Computed values

Sn2CdHgSe4 [P2/m] by N12 (remark: doubtful: it includes the strain energy of another functional's geometry) → heat of formation -0.27 eV/atom
Fe5In [P4/mmm] by GGA-PBEsol → spin polarisation near the Fermi level -9.53 %, largest single-site spin moment (m_max) 2.343 Bohr magnetons, orbital part of the moment on the most strongly magnetic element 0.052 Bohr magnetons
CoPd [Pmma] by GGA-PBEsol → longest Co bond length in the first coordination shell 2.697 angstrom
Ca₂PdCuP₂ [P6̄m2], (0001) biaxial strain, ε = +2% by r²SCAN → a-axis length 4.115 angstrom, length of lattice vector c 8.080 angstrom, theoretical density 4.373 g/cm³, average nearest-neighbor distance 2.621 angstrom, minimum first-shell distance around P 2.376 angstrom, longest P bond length in the first coordination shell 2.376 angstrom
CeAuOS [Cmme], under +1.8% shear between [010] and [001] by r²SCAN → net spin moment 0.24 μB per atom
xenon [Im3̄m] by SCAN+rVV10 → volume 58.5 Å3/atom
calcium indate [Fd3̄m] by r²SCAN (remark: doubtful) → reciprocal of the direction-averaged inverse hole effective mass 1.810 mₑ
quaternary Heusler CrFeCoGe, (001) in-plane biaxial strain of +1.6%, no out-of-plane cell relaxation by GGA-PBEsol → average DOS within approximately ±0.2 eV of the Fermi level 0.765 states/eV per atom, mean Fermi speed 1.353 10⁵ m/s, spin polarisation near the Fermi level 97.52 %, largest single-site spin moment (m_max) 1.743 Bohr magnetons, magnetocrystalline anisotropy per atom (positive favours an easy axis over an easy plane) -0.008 meV/atom, uniaxial magnetocrystalline anisotropy constant Ku (positive for easy axis) -0.117 MJ/m³
TiPt8 [I4/mmm], +1% uniaxial strain along [001] by r²SCAN → calculated band-gap energy 0.00 eV
C₆H₈O₅ [P2/c], 4 GPa by r²SCAN+D3(BJ) → calculated smallest direct gap 3.359 eV
In3AlAs4 [Cm], P1 order with 46% unlike pairs by GGA-PBEsol → heat of formation -0.24 eV/atom
Ge₅SnSe₄Te₂ [Pmm2] by MS-B86bl → average DOS within approximately ±0.4 eV of the Fermi level 0.313 states/eV per atom
CoSc2O [R-3m] by r²SCAN+rVV10 → average DOS within approximately ±0.2 eV of the Fermi level 0.687 states/eV per atom, mean Fermi speed 3.018 10⁵ m/s
Ga₃BN₂P₂ [P3m1], 12 GPa by GGA-PBEsol → average DOS within approximately ±0.2 eV of the Fermi level 0.203 states/eV per atom
MnPd₂PtNi₄ [P4/mmm] by r²SCAN → net spin moment 1.03 μB per atom
Cd3Be2Se5 [Imm2] by r²SCAN0 → calculated band-gap energy 3.06 eV
In2AlSb3 [I4/mmm], -1.5% uniaxial strain along [110] by GGA-PBEsol → volume 25.8 Å3/atom
ScBiO₄ [Cmmm] by LDA (remark: without LO-TO splitting) → highest Γ-point phonon frequency 689 cm^-1
Ba₂Pd₂SeS₃ [P1̄] by HSE12 → calculated band-gap energy 1.72 eV
pyrite-type PbO2 [Pa-3] by GAM → heat of formation -0.63 eV/atom; vs observed: PbO2 (β, P42/mnm): formation enthalpy -66.12 kcal/mol (298 K)
TaNb₃B₄ [Pm3̄m] by GGA-PBEsol → volume 11.9 Å3/atom
RuNiPt5Al [Pmm2] by r²SCAN → theoretical density 16.80 g/cm³, average nearest-neighbor distance 2.685 angstrom, a-axis length 4.491 angstrom, lattice parameter b 5.417 angstrom, length of lattice vector c 4.721 angstrom, ⟨dNN⟩ (Pt site, 12-fold coordination) 2.730 angstrom
Sc₃RhCo₂Ge₃ [Amm2] by SevenNet-l3i5 (machine-learned potential) → heat of formation -0.81 eV/atom
Al₆NP₄As [P3m1] by GFN1-xTB (tight binding) → Hill-averaged shear modulus GH 33.26 GPa, Young's modulus E in the Hill approximation 86.26 GPa, c11 123.2 GPa, c12 51.24 GPa, c13 37.91 GPa, c33 136.6 GPa